DFT results

Pb3BaI8 in R-3m; HSE06 hybrid DFT; computed energy gap: 2.95 eV
SnCs2GeCl6 in Fm-3m; r²SCAN with spin-orbit coupling; valley splitting energy at the top of the valence band with the r2SCAN meta-GGA: 0.000 meV
Al4CoRe4 in I4mm; r2SCAN meta-GGA; maximum atomic magnetic moment μ_max: 0.85 μB; magnetisation μ_0M: 0.06 T; abs((N_↑ − N_↓)/(N_↑ + N_↓)) at E_F: 16 %; energy of the lowest non-ferromagnetic order relative to the ferromagnetic state: 0.0 meV per magnetic atom
V2RbOTe2 in P4/mmm; r²SCAN+rVV10; modulus of rigidity (G): 33 GPa; Young modulus: 82 GPa
CuGaI4 in P-42c; HSE06 hybrid DFT; computed energy gap: 1.92 eV
AuK2O in Pnnm; r2SCAN meta-GGA; computed energy gap: 1.98 eV
Al6Cu3Ir in P3m1; r2SCAN meta-GGA; modulus of rigidity (G): 84.1 GPa; Young modulus: 207 GPa
BaCsSb in F-43m; r²SCAN+rVV10; ΔE_f: -0.85 eV atom⁻¹